Simulation summary

crystal	symmetry	system	theory	remark	ionization energy [eV]
O$_6$RuTeTl(11-20) slab	P312	5.3 Å film	HSE06 hybrid DFT	doubtful	7.22
S$_7$SeSn$_2$Zr$_2$	Pm	freestanding sheet, 1 layer	HSE06+D3	-	7.14
HgS$_2$Zn(11-20) slab	R3m	5.9 Å film	mBEEF	-	6.27
ClF$_2$GeRb(0 1 0) slab	P2$_1$/m	15.0 Å film	optB88-vdW	-	6.04
barium thioaluminate(1 0 0) slab	I422	3.8 Å film	DFT (PBEsol)	-	5.89
S$_4$Se$_4$TiZr$_3$	-	freestanding sheet	rev-vdW-DF2	doubtful	5.74
Ba2PN3	Cmcm	(110) surface, 5.5 Å film	HSE06 hybrid DFT	-	2.88
OSrTeZn(1 0 0) slab	Cmc2$_1$	6.4 Å film	r2SCAN meta-GGA	-	5.01
LiBaBi	P63/mmc	(11-20) surface, 12.4 Å film	sX-LDA	-	3.51
CFFrO$_3$Pb(11-20) slab	P-6m2	8.1 Å film	DFT (PBEsol)	doubtful: the cell isn't fully relaxed	5.53
Ni2SeS3	P-3m1	sheet, 1 layer	r2SCAN meta-GGA	-	5.67
RuSe$_4$W$_2$(0 0 1) slab	P-1	13.4 Å film	DFT (PBEsol)	-	4.97
Cl$_2$H$_2$MnO(1 0 0) slab	Pnma	4.4 Å film	PBEsol+SOC	-	5.41
CsH$_2$KPd(1 1 0) slab	I4mm	12.0 Å film	HSE06 hybrid DFT	-	3.24
SSb$_6$Te$_8$	Cm	freestanding sheet, 2 layers	r2SCAN+D3(BJ)	doubtful	5.14
CdMgSSe(1 0 0) slab	Pmn2$_1$	4.2 Å film	HSE06 hybrid DFT	-	6.84